Q: What does HSE06-D3(BJ)//r2SCAN+rVV10 give for the reaction Al(py)* + pyridine(g) → Al(py)2* (py = pyridine) at a top Al atom (originally bonded to 5 F) on AlF₃ (amorphous) (cell area 1.39 nm²) (remark: not checked against measurements; a state may be metastable; one site of one small amorphous model)?
A: The energy of reaction for ligand uptake is -1.64 eV.

Q: What does r2SCAN+rVV10 give for the reaction Sc(CH3COO)2* + F* + CH3COOH(g) → Sc(CH3COO)3* + HF(g) at a top Sc atom (originally bonded to 5 F) on ScF₃(100) surface at its five-coordinated site (cell area 1.62 nm²) (remark: not checked against measurements; a state may be metastable; includes a rearrangement of the surface)?
A: The energy of reaction for ligand uptake is 0.15 eV.